At the r²SCAN level, an O atom (bonded to 1 Ga and 2 Zn; 3.04 Å from the defect) at an O vacancy (charge +2; the missing O was bonded to 1 In and 3 Zn; nearest metals Zn at 2.2 Å, In at 2.2 Å, Zn at 2.4 Å, Zn at 2.5 Å and Zn at 3.3 Å) in amorphous InGaZnO4 (remark: such values missed their lab check; a learned potential made the glass) shows a quadrupole coupling C_Q of ¹⁷O of 4.79 MHz and a field-gradient asymmetry η of 0.89.